Computed values

pre-reaction complex of the gas-phase ligand exchange ZrH2Cl2 + BH3 → ZrH3Cl + BH2Cl, calculated as a singlet by PW6B95-D3(BJ)//ωB97X-D3(BJ) (remark: not checked against measurements) -> ΔH(298 K) relative to separated reactants -242.6 kJ mol⁻¹
wurtzite AlN, germanium–boron defect pair (Ge_Al–B_Al), defect charge +1, Cs point symmetry by DFT (r2SCAN) -> average distance between the defect B atom and 3 neighboring N atoms 1.646 Å, total magnetic moment (spin contribution) 0 Bohr magnetons
gallium zinc oxide (amorphous, 1 Ga per 2 Zn), O atom (of a hydroxyl; neighbours Zn at 2.04 Å (which has 4 O), Zn at 2.05 Å (4 O), Zn at 2.12 Å (4 O); H at 0.979 Å; 0.98 Å from the defect) at interstitial H (charge +1; as a hydroxyl; nearest metals Zn at 2.3 Å, Zn at 2.4 Å, Ga at 2.5 Å, Zn at 2.5 Å and Zn at 2.5 Å), 1 eV line broadening, absolute energy scale set by the measured peak of ZnO by r2SCAN with a full core hole (remark: not checked against measurements; a learned potential made the glass) -> O K-edge absorption cross section at the 1st of 2 peaks 1.30 Mb, O K-edge absorption cross section at the 2nd of 2 peaks 1.33 Mb
monoclinic HfO2 (P21/c), copper–scandium defect pair (Cu_i–Sc_Hf), spin-polarized, total moment 1 μB at charge state +1 and 0 μB at charge state 0 by hybrid DFT (HSE06) -> configuration coordinate displacement ΔQ for the +1/0 transition 5.49 amu^½ Å, maximum atomic displacement between charge states +1 and 0 0.58 Å
HCO(ads) → CH(ads) + O(ads) on Al-terminated Ni2Al3(10-11) by harmonic transition-state theory on r2SCAN+rVV10//rev-vdW-DF2 (remark: the same calculation in rev-vdW-DF2 missed its lab check on barriers) -> base-10 logarithm of the forward reaction rate constant in s⁻¹ at 200 °C 5.7, base-10 logarithm of the forward reaction rate constant in s⁻¹ at 300 °C 7.1, base-10 logarithm of the forward reaction rate constant in s⁻¹ at 400 °C 8.1, common logarithm of the rate constant of the back reaction in s⁻¹ per site, at 300 °C and unit coverages -12.8
fluorinated α-Al2O3 (0001) surface with an F coverage of 10.2 nm⁻², reaction AlI* + F* + HI(g) → AlI2* + HF(g) at a top Al atom (originally bonded to 3 F and 3 O), for a reconstructed variant of the surface, lateral cell area 1.37 nm² by r2SCAN+rVV10 (remark: not checked against measurements; a state may be metastable; the surface has many rebuilt forms, and lower ones may exist) -> ΔE_rxn for the ligand-uptake step 0.70 eV
a-InGaZnO (In:Ga:Zn = 1:3:6), O atom (bonded to 1 Ga and 2 Zn; 3.30 Å from the defect) at an O vacancy (charge 0; the missing O was bonded to 1 Ga and 3 Zn; nearest metals Ga at 1.6 Å, Zn at 1.7 Å, Zn at 1.8 Å, Zn at 2.7 Å and Zn at 3.0 Å) by HSE06 on r2SCAN geometries (remark: such values missed their lab check; a learned potential made the glass) -> ¹⁷O NMR quadrupolar coupling parameter C_Q 4.54 MHz
missing N atom near the interface of a Si2N2O film on Si(001), z = 1.4 Å into a-Si2N2O (z = 0 at interface 1), bonding neighbors: 3 Si by DFT (r2SCAN) (remark: one site in one model; a metastable level in HSE06; includes a wider rearrangement of the stack; the same calculation in HSE06 missed its lab check) -> E(0/-1) − EV, with EV of Si 0.65 eV
NbSi2 (P6222), P migration by the interstitial mechanism, on the way P takes a site of Si and pushes that atom out by DFT (r2SCAN) (remark: not checked against measurements) -> classical migration barrier in the [001] direction (no zero-point correction) 0.81 eV, ZPE-corrected diffusion barrier along [001] 0.78 eV
hexagonal BN, oxygen–oxygen defect pair (O_N–O_N), at the measured lattice, charge -1, spin 1/2, about C1 symmetry, nucleus: O with 2 B at 1.37 Å, part of the defect, 2.56 Å from the atom with the most spin by r2SCAN on HSE06 geometries (remark: in a test radical the isotropic part was over 25% off the all-electron value) -> ¹⁷O isotropic hyperfine coupling constant -4.82 MHz, ¹⁷O anisotropic hfi parameter (A∥ − a)/2 -0.77 MHz
CuCl(110), reaction Cu* + Cl* + CH4(g) → Cu(CH3)* + HCl(g) at a top Cu atom (originally bonded to 3 Cl), 1.60 nm² cell by rev-vdW-DF2//r2SCAN+rVV10 (remark: not checked against measurements; the whole slab distorted, so it may not be the real surface) -> ΔE_rxn for the ligand-uptake step 1.73 eV
interstitial hydrogen close to the interface of o-Hf0.5Zr0.5O2(100) with amorphous SiO2, d = 1.8 Å from interface 1 into a-SiO2, bonding: 1 O (q = +1), 1 Si (q = -1) by hybrid DFT (HSE06) (remark: one site in one model; a metastable level; the H stays a proton, with its electrons on the stack's own atoms; this method missed its lab check; includes rebonding) -> frozen-geometry 0 → -1 transition level above the valence-band top of orthorhombic Hf0.5Zr0.5O2 5.78 eV, E_rel (q: 0 → -1, after the vertical transition) 3.44 eV, configuration coordinate displacement ΔQ for the 0/-1 transition 9.5 amu^½ Å